According to r2SCAN+rVV10, SrAl2Sb2O7 [R32] has a bulk modulus of 67 GPa. According to RPBE, the CeThN2 (10-14) surface [R-3m] has a RPBE-calculated oxygen adsorption energy ΔE_O* of -1.553 eV. At the PBEsol level, ordered Hf0.5Zr0.5N [R-3m] shows a shear elastic modulus of 164 GPa and an E-modulus of 411 GPa. At the r2SCAN level, ordered Hf0.75Ti0.25O2 [P-1] shows a crystal density of 8.84 g/cm3, an energy relative to competing phases of 27 meV/atom and a cohesion energy of 7.53 eV atom⁻¹. At the G₀W₀@r2SCAN (with r2SCAN's spin-orbit coupling added) level, SrSnO2 [Pmmn] shows a computed smallest direct gap from G0W0 with spin-orbit coupling of 2.46 eV and a computed energy of the minimum direct gap above Eg in G₀W₀ with SO coupling of 0.07 eV. According to r2SCAN+rVV10, Tl9SmTe6 [I4/m] (remark: 4f moments left out) has a net magnetization of 0.00 μB per atom. At the r2SCAN level, the LaIrSi-type BaPtAs (100) surface shows a work function Φ of 2.83 eV. According to r2SCAN, Nb16Al4C12O [P63/mmc] (NM calculation) has an atomic volume of 12.7 Å³ per atom. At the r2SCAN+rVV10 level, SiS2 (silicon disulfide) [P21/c] shows a net magnetization of 0.00 μB per atom. At the PBEsol level, Ta3Pd2 [I4/mmm] shows a net magnetization of 0.00 μB per atom. At the r2SCAN level, Ca2CuGe2 [C2/m] shows an E_form of the lowest-energy stoichiometric antisite pair of 0.74 eV. At the r2SCAN level, BaB2Se6 [Cmce] shows an electron density-of-states effective mass of 2.89 mₑ, a density of states effective mass of holes mdh of 0.78 mₑ, a smallest vertical gap to the next band up among states near the conduction band edge of 0.07 eV, a minimum directional electron effective mass of 1.06 mₑ, a m*e along the heaviest axis of 3.57 mₑ and an energy separation between the CBM and the opposite-spin conduction band edge of 0.00 eV. At the r2SCAN+rVV10 level, ScAsS [Pnma] shows a bulk modulus of 99 GPa. At the HSE06 level, Mg2SnSiN4 [I-42m] shows a computed minimum direct band gap of 3.18 eV and a computed band gap with SOC of 2.67 eV. At the r2SCAN level, Ba4PdTaO8 [Cmmm] shows an enthalpy of formation of -2.70 eV atom⁻¹. At the HSE06 with spin-orbit coupling where it matters, at 300 K level, Mg2HgZnSe4 [I-42m] shows a m*_DOS,h (HSE06) of 1.06 mₑ. According to r2SCAN+rVV10, HfBr [R-3m] has a crystal density of 8.90 g/cm3, an energy relative to competing phases of -118 meV/atom, a cohesion energy of 5.19 eV atom⁻¹ and a DOS at the Fermi level of 0.12 per eV per atom. At the r2SCAN level, the Ti3C2As (20-21) surface [P63/mmc] shows a surface formation energy of 1.87 J/m2. According to the study of a defect (r2SCAN, against HSE06's band edges, with one trapped carrier's self-interaction removed), an interstitial lithium atom in triclinic zinc molybdate has a defect formation energy E_f (EF at midgap, most favorable chemical potentials) of -0.17 eV and a ΔEf of the interstitial (EF at mid-gap, μ of the pure element) of -2.97 eV. According to HSE06, ErBiO3 [R3c] (remark: 4f levels left out) has a computed band gap Eg of 4.44 eV. According to r2SCAN, the neutral carbon vacancy in rock-salt zirconium monocarbide [Fm-3m] has a M_tot(with vacancy) − M_tot(pristine) of 0.00 μ_B. At the r2SCAN level, the WNi6Al (112) surface [P4/mmm] (remark: on (112), S nearest to W, H to Ni) shows a DFT-r2SCAN reaction barrier for H2S dissociation from the adsorbed molecular precursor of 0.21 eV and a transition-state energy ETS for dissociative adsorption of H2S (r²SCAN) of -0.649 eV. According to r2SCAN, against HSE06's band edges, an interstitial lithium atom in ordered inverse spinel zinc orthotitanate has a donor level below the CBM of 0.51 eV and a distance of the deepest charge transition level from the closer band edge of 0.51 eV. According to DD-RSH-CAM with spin-orbit coupling, Mg2HgSe3 [Cc] has a computed minimum direct energy gap less the fundamental gap with the dielectric-dependent range-separated hybrid DD-RSH-CAM of 0.00 eV. At the r2SCAN level, the ordered Ge0.125Si0.875 (100) surface [P-43m] shows a surface formation energy of 1.57 J/m2. At the band alignment (HSE06, as a correction to r2SCAN+rVV10) level, the (11-20) surface of Ca3MoO6 [R-3] (remark: from the mean of two faces 0.7 eV apart; about 0.6 eV more on a face of like energy) shows an electron injection barrier from CdTe at the most stable face (HSE06) of 2.02 eV. At the r2SCAN+rVV10 level, the (102) surface of CaAl2O4 [P21/m] shows a surface formation energy of 1.49 J/m2. According to r2SCAN, Mg3Ag4In [R-3m] has a crystal density of 6.99 g/cm3, an energy relative to competing phases of 0 meV/atom, a cohesion energy of 2.56 eV atom⁻¹ and a DOS at the Fermi level of 0.24 per eV per atom. At the r2SCAN+rVV10 level, Tl16Hg7MoTe16 [Cm] shows an atomic volume of 33.4 Å³ per atom. According to HSEsol, Ag16In15SbSe16S16 [C2] has an enthalpy of formation of -0.50 eV atom⁻¹. According to r2SCAN, the (310) surface of Fe8Ni [I4/mmm] has a surface formation energy of 2.57 J/m2. According to PBE0, CaPdF4 [I4/mcm] has a net magnetization of 0.00 μB per atom.